When the reaction Ru(CH2CHCHCH2)(PhEt)(g) + 4 CH3CH2OH(g) → Ru(s) + 4 CH3CHO(g) + 6 C2H4(g) (PhEt: ethylbenzene) is calculated with r2SCAN+rVV10//rev-vdW-DF2 (remark: this method missed its lab check, putting depositions too far uphill), the electronic contribution to the reaction energy is 5.20 eV, the Gibbs reaction energy at 200 °C, all gases at 1 bar each is 0.39 eV, the Gibbs reaction energy at 300 °C, all gases at 1 bar each is -0.47 eV and the Gibbs reaction energy at 400 °C, all gases at 1 bar each is -1.33 eV.
We ran RPBE//rev-vdW-DF2 on the reaction MoO2I2(g) + 4 CH3OH(g) → Mo(s) + 4 HCHO(g) + 2 H2(g) + I2(g) + 2 H2O(g) (remark: this method missed its lab check, putting depositions too far uphill) and found that its electronic contribution to the reaction energy is 5.22 eV, its Gibbs reaction energy at 200 °C, all gases at 1 bar each is 2.08 eV, its Gibbs reaction energy at 300 °C, all gases at 1 bar each is 1.57 eV and its Gibbs reaction energy at 400 °C, all gases at 1 bar each is 1.07 eV.
When the reaction MoH2Cp2(g) + 4 Si2Cl6(g) → MoSi2(s) + 6 SiCl4(g) + 14/3 C2H2(g) + 2/3 CH4(g) is calculated with r2SCAN+rVV10//rev-vdW-DF2 (remark: this method missed its lab check, putting depositions too far uphill), the electronic contribution to the reaction energy is 7.63 eV, the Gibbs reaction energy at 200 °C, all gases at 1 bar each is 2.77 eV, the Gibbs reaction energy at 300 °C, all gases at 1 bar each is 1.85 eV and the Gibbs reaction energy at 400 °C, all gases at 1 bar each is 0.93 eV.
We ran RPBE//rev-vdW-DF2 on the reaction Ni(Me-amd)2(g) + 8 O3(g) → Ni(s) + 4 CO2(g) + 4 HCN(g) + 7 H2(g) + 8 O2(g) (Me-amd: N,N'-dimethylacetamidinate) (remark: this method missed its lab check, putting depositions too far uphill) and found that its electronic contribution to the reaction energy is -21.94 eV, its Gibbs reaction energy at 200 °C, all gases at 1 bar each is -32.55 eV, its Gibbs reaction energy at 300 °C, all gases at 1 bar each is -34.44 eV and its Gibbs reaction energy at 400 °C, all gases at 1 bar each is -36.33 eV.
When the reaction Ti(N(CH3)2)4(g) + 2 SiH3Cl(g) → TiSi2(s) + 2 HN(CH3)2(g) + 2 CH3NCH2(g) + 2 H2(g) + 2 HCl(g) is calculated with r2SCAN+rVV10//rev-vdW-DF2 (remark: this method missed its lab check, putting depositions too far uphill), the electronic contribution to the reaction energy is 4.07 eV, the Gibbs reaction energy at 200 °C, all gases at 1 bar each is 0.75 eV, the Gibbs reaction energy at 300 °C, all gases at 1 bar each is 0.10 eV and the Gibbs reaction energy at 400 °C, all gases at 1 bar each is -0.54 eV.
When the reaction Co(CH2CHCH2)(CO)3(g) + 1/2 H2(g) → Co(s) + CH3CHCH2(g) + 3 CO(g) is calculated with r2SCAN+rVV10//rev-vdW-DF2 (remark: this method missed its lab check, putting depositions too far uphill), the electronic contribution to the reaction energy is 1.96 eV, the Gibbs reaction energy at 200 °C, all gases at 1 bar each is 0.04 eV, the Gibbs reaction energy at 300 °C, all gases at 1 bar each is -0.33 eV and the Gibbs reaction energy at 400 °C, all gases at 1 bar each is -0.70 eV.
We ran r2SCAN+rVV10//rev-vdW-DF2 on the reaction WH2Cp2(g) + 20 O3(g) → W(s) + 10 CO2(g) + 6 H2(g) + 20 O2(g) (remark: this method missed its lab check, putting depositions too far uphill) and found that its electronic contribution to the reaction energy is -76.14 eV, its Gibbs reaction energy at 200 °C, all gases at 1 bar each is -86.44 eV, its Gibbs reaction energy at 300 °C, all gases at 1 bar each is -88.48 eV and its Gibbs reaction energy at 400 °C, all gases at 1 bar each is -90.49 eV.